First-principles data

Crystal & Symmetry & System & Theory & Remark & Result \\
\hline
AgCuHgGeSe4 & I-4 & electrons & r²SCAN with spin–orbit coupling & The undoped crystal's own electrons and holes change the coefficient by 10 μV/K or more up to 10¹⁸ per cm³ at 300 K, up to 10¹⁹ at 600 K and up to 10¹⁹ at 900 K, and the second set's often at heavier doping and lower temperature too. Those values hang on the gap, and on giving electrons and holes the same relaxation time. r2SCAN can close a real gap & Seebeck coefficient at 600 K (doping 1e+18 per cm³) -63 μV/K; Seebeck coefficient at 600 K (doping 1e+19 per cm³) -95 μV/K; Seebeck coefficient at 600 K (doping 1e+20 per cm³) -96 μV/K \\
FeMgF$_{5}$ & P2$_{1}$/c & T = 300 K & r²SCAN+U & - & lattice thermal conductivity within one 100 nm grain (a) 2.1 W/(m K); lattice thermal conductivity within one 100 nm grain (b) 2.4 W/(m K); lattice thermal conductivity within one 100 nm grain (c) 1.9 W/(m K) \\
InSeS & P2$_{1}$/c & - & r²SCAN with spin–orbit coupling & - & undoped conductivity over relaxation time (900 K) 0.00055 ×10¹⁸ per Ω m s \\
AlGaCu$_{2}$Se$_{2}$S$_{2}$ & C2 & - & r2SCAN meta-GGA & - & nearest neighbours (Al–S) 2.28 Å; nearest neighbours (Cu–S) 2.29 Å; nearest neighbours (Ga–S) 2.32 Å; nearest neighbours (Al–Se) 2.39 Å \\
Sr$_{2}$Ba$_{2}$P$_{2}$O & I4/mmm & mobile electrons & r²SCAN with spin–orbit coupling & The undoped crystal's own electrons and holes change the coefficient by 10 μV/K or more up to 10¹⁸ per cm³ at 900 K, and the second set's often at heavier doping and lower temperature too. Those values hang on the gap, and on giving electrons and holes the same relaxation time. r2SCAN usually makes a gap too narrow. HSE06 gives these bands a gap of 1.19 eV & Seebeck coefficient at 900 K (doping 1e+18 per cm³) -472 μV/K; Seebeck coefficient at 900 K (doping 1e+19 per cm³) -314 μV/K; Seebeck coefficient at 900 K (doping 1e+20 per cm³) -142 μV/K \\
WHfMgO$_{6}$ & P4$_{2}$nm & - & r2SCAN meta-GGA & - & mean on site force constant (Mg) 146 N/m; mean on site force constant (Hf) 346 N/m; mean on site force constant (W) 603 N/m; mean on site force constant (O) 236 N/m \\
ZnCaGe$_{2}$N$_{4}$ & I$\bar{4}$ & - & r2SCAN meta-GGA & - & highest phonon frequency 803 cm-1; highest longitudinal phonon frequency at gamma 803 cm-1; mean phonon frequency 394 cm-1; Debye temperature of the mean phonon frequency 755 K; widest phonon gap 38 cm-1; zero point energy 73.2 meV/atom \\
NbRhO$_{4}$ & I4$_{1}$md & - & r2SCAN meta-GGA & - & rms displacement along one axis at 0 K (Rh) 0.029 Å; rms displacement along one axis at 0 K (Nb) 0.034 Å; rms displacement along one axis at 0 K (O) 0.053 Å \\